{"formula": "4H-CSi", "case": "Li substitutional on Si, neutral defects on silicon k sites in 4H, 3 unpaired spins each, orientationally averaged", "xc": "r²SCAN + T-matrix and Boltzmann transport", "remark": "this method missed its lab check; leaves out scattering by the defect's spin or reorientation; the change in the bonds probably reaches beyond the atoms calculated", "threshold defect concentration (lowering the lattice thermal conductivity at 300 K by 10%) [cm⁻³]": 4.8e+18, "threshold defect concentration (lowering the lattice thermal conductivity at 300 K by 50%) [cm⁻³]": 7.2e+19}